Simulation summary

r²SCAN+rVV10 run on rhombohedral Ca2PBr (R-3m, No. 166) finished: in-plane (ab) electron effective mass = 0.46 m0, electron effective mass along c = 0.51 m0
r²SCAN run on cubic Fe-Ru-Ir-Al compound FeRuIrAl (F-43m, No. 216) (remark: metallic, and in good metals electrons carry most of the heat) finished: B/G ratio = 1.82, longitudinal sound velocity vL = 6.02 km/s, transverse elastic wave velocity vt = 3.39 km/s, average speed of sound = 3.77 km/s, characteristic Debye temperature Θ = 474 K, amorphous limit of the lattice thermal conductivity = 1.3 W/m-K
r²SCAN run on orthorhombic Zr3N2 (zirconium nitride) (Immm, No. 71) finished: partial DOS of Zr 4d states at EF per eV and Zr atom = 0.56, partial DOS of N 2p states at EF per eV and N atom = 0.089
r²SCAN+rVV10 run on orthorhombic Ca2SnS4 (calcium tin sulfide) (Ama2, No. 40) finished: distance between the nearest tin and sulfur atoms = 2.38 Å, distance between the nearest calcium and sulfur atoms = 2.73 Å
r²SCAN run on monoclinic Ti4Se5S (C2/m, No. 12) finished: mean atoms-in-molecules (AIM) charge on Ti = 1.61 e, mean atoms-in-molecules (AIM) charge on Se = -0.96 e, mean atoms-in-molecules (AIM) charge on S = -1.66 e
r²SCAN run on orthorhombic Mg-Ni-In compound Mg3Ni2In7 (Cmmm, No. 65) finished: unscreened plasma energy of the conduction electrons = 6.25 eV, smallest eigenvalue of the unscreened plasma frequency tensor = 5.80 eV, energy of the lowest-lying plasmon = 11.75 eV, localized surface plasmon resonance quality factor −ε1/ε2 at 633 nm = 0.79, absorptance averaged over the solar spectrum in the opaque limit = 23 %, visible transmittance T_vis at a film thickness of 10 nm = 19 %
r²SCAN run on tetragonal Mo-Ru-Ga compound Mo2Ru3Ga (P4/mmm, No. 123) finished: Drude plasma energy ħΩ_p = 6.55 eV, Fermi velocity vF (rms) = 5.30 ×10⁵ m/s, ρ0 × λ = 6.56 ×10⁻¹⁶ Ω m², lowest plasma frequency ωp = 4.62 eV, maximum plasma energy ħω_p = 7.32 eV, resistivity–mean free path product along the best axis = 5.22 ×10⁻¹⁶ Ω m²
r²SCAN run on orthorhombic Zr-Zn-In compound Zr2Zn3In3 (Pmmm, No. 47) finished: formation energy from the elements = -0.36 eV/atom
r²SCAN run on trigonal AgRuTeO6 (P-31c, No. 163) finished: magnetic moment per atom = 0.00 μB/atom
r²SCAN run on TbPt2Sn (P63/mmc) finished: spectral width of the indefinite-permittivity range = 0.00 eV, average interband ε₂ between 800 and 2500 nm = 27
r²SCAN run on cubic V-Ir compound VIr3 (Pm-3m, No. 221) (remark: metallic, and in good metals electrons carry most of the heat) finished: electronic heat conductivity λe at 300 K by the Wiedemann–Franz–Lorenz law = 67 W/m-K, B/G ratio = 1.49, longitudinal sound velocity vL = 5.92 km/s, transverse elastic wave velocity vt = 3.52 km/s, average speed of sound = 3.90 km/s, characteristic Debye temperature Θ = 484 K, amorphous limit of the lattice thermal conductivity = 1.3 W/m-K
r²SCAN run on tetragonal La-Y-In compound La2YIn (P4/mmm, No. 123) finished: partial DOS of La 5d states at EF per eV and La atom = 1.12, partial DOS of La 4f states at EF per eV and La atom = 0.12, partial DOS of Y 4d states at EF per eV and Y atom = 0.97, partial DOS of In 5s states at EF per eV and In atom = 0.004, partial DOS of In 5p states at EF per eV and In atom = 0.17
r²SCAN run on orthorhombic La-Ag-Ga compound La3Ag3Ga8 (Immm, No. 71) finished: unscreened plasma energy of the conduction electrons = 2.77 eV, smallest eigenvalue of the unscreened plasma frequency tensor = 2.15 eV, energy of the lowest-lying plasmon = 13.25 eV, absorptance averaged over the solar spectrum in the opaque limit = 39 %, visible transmittance T_vis at a film thickness of 10 nm = 15 %, spectral width of the indefinite-permittivity range = 0.00 eV
r²SCAN+U run on triclinic FeVO4·H2O (P-1, No. 2) finished: average Bader volume of Fe = 7.6 Å3, average Bader volume of V = 7.5 Å3, average Bader volume of O = 15.4 Å3, average Bader volume of H = 1.7 Å3
r²SCAN run on Y3Mg3Ir2Zn (P-62m) finished: mean atoms-in-molecules (AIM) charge on Y = 1.60 e, mean atoms-in-molecules (AIM) charge on Mg = 1.39 e, mean atoms-in-molecules (AIM) charge on Ir = -3.04 e, mean atoms-in-molecules (AIM) charge on Zn = -2.88 e
r²SCAN+rVV10 run on KTlAgBr6 (C2) finished: valence-band separation Ev1 − Ev2 within the VBM spin channel = 0.29 eV
r²SCAN run on tetragonal Y-Ag-Au-Al compound Y2AgAu4Al3 (P-4m2, No. 115) finished: volume per atom = 19.9 Å3/atom
r²SCAN run on hexagonal Sc-Ru-Pd-Ga compound Sc3Ru2PdGa3 (P-62m, No. 189) finished: density of states at the Fermi level = 0.64 per eV per atom
r²SCAN+U run on orthorhombic UNbO5 (uranium niobium oxide) (P222_1, No. 17) finished: ΔE_hull = 0.0 meV/atom, mass density = 6.89 g/cm^3
r²SCAN run on LaPd2Al2 (I4/mmm) finished: reflectivity (450 nm) = 44 %, reflectivity (550 nm) = 54 %, reflectivity (633 nm) = 63 %, reflectivity (650 nm) = 65 %
r²SCAN run on triclinic K2TaF8 (potassium tantalum fluoride) (P-1, No. 2) finished: volume per atom = 19.1 Å3/atom
r²SCAN run on monoclinic La-Ru-In compound La3Ru2In3 (C2/m, No. 12) finished: elastic tensor component C46 = -1.5 GPa
r²SCAN+rVV10 shifted to the HSE06 gap run on monoclinic C13H17BrO3 (P2_1, No. 4) finished: photon energy at which the direct absorption coefficient reaches 1 μm⁻¹ = 4.08 eV, calculated absorption onset energy minus bandgap = 0.07 eV, photon energy at which the direct absorption coefficient reaches 10 μm⁻¹ = 4.17 eV, 589 nm absorption coefficient due to k-conserving transitions = 0.00 per μm, maximum theoretical PV efficiency for a 0.5-micrometer-thick absorber (direct absorption only) = 0.0 %
r²SCAN run on hexagonal La3N2Br (P6_3/mmc, No. 194) finished: reflectivity (450 nm) = 17 %, reflectivity (550 nm) = 8 %, reflectivity (633 nm) = 30 %, reflectivity (650 nm) = 36 %